Within PBEsol, rhombohedral Na2FeRhO6 (R3) is found to have a theoretical density of 4.31 g/cm^3. Within PBEsol, trigonal Cs13Fe2O5 (P321) is found to have a theoretical density of 2.49 g/cm^3 and a total density of states (TDOS) at E_F of 0.75 per eV per atom.